According to DFT (r2SCAN), an In atom (with a share of the trapped electrons; neighbours O at 2.15, 2.22, 2.23 and 2.23 Å; nearest metal Ga at 2.71 Å; 5.23 Å from the defect) at an O vacancy holding one H (charge -1; as H on metal; the missing O was bonded to 2 Ga and 1 Zn; nearest metals Zn at 1.7 Å, Ga at 1.7 Å, Ga at 2.9 Å, Ga at 3.5 Å and In at 3.8 Å) in a-InGaZnO4 at a low density of 4.75 g/cm³ (remark: not checked against measurements; a learned potential made the glass; metals trap two of the electrons, and in HSE06 such forms are almost never as stable as charge +1; without the cell's charged background, about 0.2 eV higher per unit of positive charge; with the core hole its sign may differ) has an initial-state In 1s binding-energy shift (relative to its element's mean in the defect-free film) of -0.03 eV and an initial-state In 1s binding-energy shift (relative to the same atom without the defect) of -0.20 eV.